Simulation summary

α-cristobalite SiO2(101) with 4.9 single silanols per nm², etch step (*O)3SiF + HF(g) + iPrOH(g) → (*O)2SiF2 + *OH + CH3(CH(CH3)(OH))(g) (HF breaking the Si-O back bond, with iPrOH as the proton's relay), 1.63 nm² cell
functional: HSE06-D3(BJ)//r2SCAN+rVV10 with a CCSD(T) cluster correction
remark: not checked against measurements
pre-reaction coadsorption energy of the two molecules (negative values indicate binding): -1.31 eV
net energy change from isolated reactants to isolated products: 0.20 eV
E(adsorbed products) − E(separated reactants): -0.51 eV